At the transition-state theory on optB88-vdW//r2SCAN+rVV10 level, the reaction O-[C3H9Si]* + Co(iPr-amd)2 → O-Co(iPr-amd)* + [C3H9Si]iPr-amd (Co(iPr-amd)2 = bis(N,N'-diisopropylacetamidinato)cobalt) at a full inhibitor layer of (dimethylamino)trimethylsilane (bound by SiMe3(NMe2) + H* → SiC3H9* + C2H7N; 0.7 per nm²) on methylated amorphous SiO2 as a model for SiOCH, with 2.8 Si–CH3 nm⁻² and 1.4 OH nm⁻² (1.45 nm² cell, gas at 10 Pa) (remark: not checked against measurements; one patch of a glass that a learned potential made; the slab may have a lower form; with estimated vibrations) shows a log10 of the net rate per site in s⁻¹, ignoring competing reactions (150 °C) of -19.3, a log10 of the net rate per site in s⁻¹, ignoring competing reactions (250 °C) of -16.5 and a log10 of the net rate per site in s⁻¹, ignoring competing reactions (350 °C) of -14.6.
According to transition-state theory on HSE06-D3(BJ)//r2SCAN+rVV10, diethylzinc adsorbed on a full inhibitor layer of aniline (bound by aniline + OH* → C6H6N* + H2O; 4.2 per nm²), less one molecule per cell, on amorphous HfO2 with 6.7 OH/nm² (1.19 nm² cell, gas at 10 Pa) (remark: not checked against measurements; one patch of a glass that a learned potential made; with estimated vibrations) has a log10 of the equilibrium fractional coverage by the intact molecule, ignoring reactions (250 °C) of -6.1.
At the optB88-vdW//r2SCAN+rVV10 level, the reaction MoO2Cl2 → MoO2Cl* + Cl* at a full inhibitor layer of isopropanol (bound by iPrOH → C3H7O* + ½ H2; 5.0 per nm²) on clean TiN(100) (1.78 nm² cell) (remark: not checked against measurements) shows a reaction energy (from the separated reactants to the adsorbed products) of -0.55 eV.
At the transition-state theory on r2SCAN+rVV10 level, the reaction C8H10N* + H2O → PhNMe2 + OH* at a full inhibitor layer of N,N-dimethylaniline (bound by PhNMe2 → C8H10N* + ½ H2; 1.9 per nm²) on clean Ru(0001) surface (1.57 nm² cell, gas at 10 Pa) (remark: this method missed its lab check on layers' densities and losses; a higher saddle may lie on the way; the loss may only thin the layer) shows a log10 of the net rate per site in s⁻¹, ignoring competing reactions (150 °C) of -10.2, a log10 of the net rate per site in s⁻¹, ignoring competing reactions (250 °C) of -6.6, a log10 of the net rate per site in s⁻¹, ignoring competing reactions (350 °C) of -4.3 and a log10 of the net rate per site in s⁻¹, ignoring competing reactions (450 °C) of -3.1.
At the transition-state theory on rev-vdW-DF2//r2SCAN+rVV10 level, the reaction [C6H6N]* + Hf(MeCp)2Me2 → Me* + [C6H6N]Hf(MeCp)2Me (Hf(MeCp)2Me2 = dimethylbis(methylcyclopentadienyl)hafnium) at a full inhibitor layer of aniline (bound by aniline → C6H6N* + ½ H2; 5.4 per nm²), less one molecule per cell, on clean Cu(111) surface (1.48 nm² cell, gas at 10 Pa) (remark: not checked against measurements; a surface atom is drawn up, over an unknown barrier; with estimated vibrations) shows a Arrhenius activation energy of desorption of the gaseous product (250 °C) of 0.99 eV and a log10 of the rate constant of desorption of the gaseous product in s⁻¹ (250 °C) of 9.5.
According to transition-state theory on r2SCAN+rVV10, tetrakis(dimethylamido)molybdenum adsorbed on a full inhibitor layer of butanethiol (bound by BuSH → C4H9S* + ½ H2; 6.1 per nm²), less one molecule per cell, on clean W(110) surface (1.48 nm² cell, gas at 10 Pa) (remark: not checked against measurements; the reference layer relaxed to a lower form; with estimated vibrations) has a log10 of the equilibrium fractional coverage by the intact molecule, ignoring reactions (250 °C) of -10.1.